Calculated properties

r2SCAN+rVV10 run on trigonal SnAu3CsSi2Te6 [P3] finished: mass per unit volume = 6.31 g/cm3, E_hull (compound itself excluded from the hull) = 58 meV/atom, cohesive energy (E_coh) = 3.34 eV per atom
r2SCAN+rVV10 run on bcc SF6 finished: net spin moment = 0.0 Bohr magnetons per atom
r2SCAN+rVV10 run on tetragonal Zn3SiP2Se2 [P-4m2] finished: bulk modulus K = 81 GPa
GGA-PBEsol run on tetragonal MgBa2B2N4 [I-42d] finished: G-modulus = 17 GPa, tensile modulus = 46 GPa
r2SCAN+U+rVV10 run on orthorhombic CoOCl [Pmmn] finished: mass per unit volume = 3.92 g/cm3, E_hull (compound itself excluded from the hull) = 104 meV/atom
r²SCAN run on SmTaO4 [C2/c] finished: mass per unit volume = 8.50 g/cm3, E_hull (compound itself excluded from the hull) = -65 meV/atom; vs experiment: density 8.55 g/cm³ (X-ray diffraction)
Meep, on r2SCAN run on orthorhombic FeW3B3 [Cmcm] finished: dense-line contrast of the mask = 95.7 %, reticle-induced offset in best focus between two pitches = 5.5 nm
DD-RSH-CAM with spin-orbit coupling run on BaLu2O4 [Pnma] finished: theoretical electronic band gap = 6.0 eV
r²SCAN run on Hf24N23 [P31m] finished: bulk modulus K = 270 GPa
r2SCAN+D4 run on 3R-MoS2 [R3m] finished: mass per unit volume = 4.89 g/cm3, E_hull (compound itself excluded from the hull) = -255 meV/atom; vs experiment: density 5.0098 g/cm³ (3R, single crystal)
r²SCAN run on cubic W3Nb [Pm-3n], (211) surface plane finished: work function Φ = 4.2 eV
linear response in r2SCAN run on monoclinic Be4Cu [P2_1/m] finished: λ_ep = 0.44
r²SCAN run on tetragonal Mo2Nb [I4/mmm], spin-orbit: if heavy finished: r2SCAN square-wire resistivity ρ (w = 8 nm, T = 300 K, any SOC correction included) = 15.8 μΩ cm
r2SCAN0 run on cubic W3La2O12 [Ia-3d] finished: E_form = -2.8 eV per atom; vs experiment: W3La2O12 (C2/c): formation enthalpy -4540 kJ/mol
r2SCAN, for the best-conducting or the mean polarisation run on trigonal Ba3C6F5 [P3m1] finished: energy of the first plasmon for the polarisation of highest conductivity or averaged over polarisations = 2.18 eV
r²SCAN run on monoclinic Y2LiS3 [C2/m] finished: photon-energy span of the optically clear window above the lowest-lying plasmon mode = 0.00 eV, spectral bandwidth of optical hyperbolicity = 0.00 eV, C* = 18, CIELAB lightness = 30, CIELAB a* = 2, color coordinate b* = -18